## GeSeTe (space group P3m1)
DFT-LDA results
remark: without LO-TO splitting
highest phonon wavenumber at q = 0 (without LO–TO splitting): 225 cm⁻¹